Computed values

HSE06 on r2SCAN geometries (VASP) gives C-site V at the (111) ISF in C (Fd-3m) (charge +1, relative to its site in the bulk) (remark: not checked against measurements; a lower structure may be missing) a site energy at 0.3 Å from the fault center (hexagonal stacking) of -0.465 eV and a site energy at 1.8 Å from the fault center (hexagonal stacking) of 0.182 eV.